Al2 Ti1 V1 [I4/mmm] was studied in PBEsol, where its phonon-limited resistivity at 300 K equals 22.3 μΩ cm.

Within r2SCAN, C1 N2 Ta2 W1 [Pm] is found to have a phonon-limited resistivity at 300 K of 15.0 μΩ cm.

N1 Ta1 [Cmcm] was studied in PBEsol, where its phonon-limited resistivity at 300 K equals 16.3 μΩ cm. Experimentally, N1 Ta1 (ε, hexagonal B35) has a resistivity of 128 μΩ cm.

Within PBEsol, Ru1 Ta3 [Pm3̄n] is found to have a phonon-limited resistivity at 300 K of 22.7 μΩ cm.

C1 Nb1 Si1 Ti1 [P3̄m1] was studied in r2SCAN, where its phonon-limited resistivity at 300 K equals 22.3 μΩ cm.

Within r2SCAN, Al4 Ni3 Pt1 [Im3̄m] is found to have a phonon-limited resistivity at 300 K of 9.5 μΩ cm.

Within PBEsol, MgLu3O [Pm-3m] is found to have a phonon-limited resistivity at 300 K of 29.7 μΩ cm.

Al4 Cd1 Rh1 Y2 [Amm2] was studied in PBEsol, where its phonon-limited resistivity at 300 K equals 39.1 μΩ cm.

Within r2SCAN, La1 Os2 Si2 [I4/mmm] is found to have a phonon-limited resistivity at 300 K of 18.8 μΩ cm.

Within PBEsol, ordered BaIn₀.₅Al₁.₅ [Cm] (remark: doubtful) is found to have a phonon-limited resistivity at 300 K of 36.1 μΩ cm.

Within r2SCAN, TiRh4Zn2Ga [P4/mmm] is found to have a phonon-limited resistivity at 300 K of 7.5 μΩ cm.

Within PBEsol, B1 Rh1 [Immm] is found to have a phonon-limited resistivity at 300 K of 36.9 μΩ cm.

Within PBEsol, ordered Ti₀.₅Zr₀.₅In₀.₅Ga₀.₅ [P4mm] is found to have a phonon-limited resistivity at 300 K of 20.7 μΩ cm.

Within r2SCAN, Nb5 Ta4 [P3̄m1] (on the lattice of Ta4W5) is found to have a phonon-limited resistivity at 300 K of 17.7 μΩ cm.

Within r2SCAN, Ti1 V5 W2 [I4/mmm] is found to have a phonon-limited resistivity at 300 K of 22.0 μΩ cm.

LaY4Ag [P4/mmm] was studied in PBEsol, where its phonon-limited resistivity at 300 K equals 82.3 μΩ cm.

Cu2 Na1 [Fd3̄m] was studied in r2SCAN, where its phonon-limited resistivity at 300 K equals 5.7 μΩ cm.

Within r2SCAN, Ag1 Cu1 Mg4 [P4/mmm] is found to have a phonon-limited resistivity at 300 K of 4.5 μΩ cm.

Au3 In2 Sc2 [R3̄m] (on the lattice of Sc2Rh3In2) was studied in r2SCAN, where its phonon-limited resistivity at 300 K equals 46.4 μΩ cm.

C2 Se1 Sn1 Ti4 [P6̄m2] (on the lattice of Zr4SnC2Se) was studied in PBEsol, where its phonon-limited resistivity at 300 K equals 47.1 μΩ cm.

B2 Mo1 Nb1 [Amm2] was studied in PBEsol, where its phonon-limited resistivity at 300 K equals 13.1 μΩ cm.

Within PBEsol, HfTiZnGa [I-4m2] is found to have a phonon-limited resistivity at 300 K of 30.8 μΩ cm.

Sc1 Si2 Ti2 [P4/mbm] was studied in r2SCAN, where its phonon-limited resistivity at 300 K equals 60.5 μΩ cm.

Ga1 Sb3 Ti2 [P4̄m2] was studied in r2SCAN, where its phonon-limited resistivity at 300 K equals 34.7 μΩ cm.

Within PBEsol, Mo2CSi [Imm2] (remark: doubtful: the cells may differ in a second way, such as a distortion that only some of them made, so their differences needn't come from the stated change) is found to have a phonon-limited resistivity at 300 K of 39.7 μΩ cm.

Al1 C2 Ti2 V1 [P6₃mc] was studied in r2SCAN, where its phonon-limited resistivity at 300 K equals 30.4 μΩ cm.

SrCa3Ga2 [P4mm] was studied in PBEsol, where its phonon-limited resistivity at 300 K equals 35.0 μΩ cm.

Within r2SCAN, Mg5 Sr1 [F4̄3m] is found to have a phonon-limited resistivity at 300 K of 15.4 μΩ cm.

Ag1 Ca1 Ga2 Si1 [Imm2] (on the lattice of CaCuGa2Si) was studied in r2SCAN, where its phonon-limited resistivity at 300 K equals 12.2 μΩ cm.

Hf1 Ti2 [P6̄m2] was studied in PBEsol, where its phonon-limited resistivity at 300 K equals 53.5 μΩ cm.

Within PBEsol, Mo1 V4 Zr1 [F4̄3m] is found to have a phonon-limited resistivity at 300 K of 110.2 μΩ cm.

B1 Pt1 [P3̄m1] was studied in PBEsol, where its phonon-limited resistivity at 300 K equals 12.3 μΩ cm.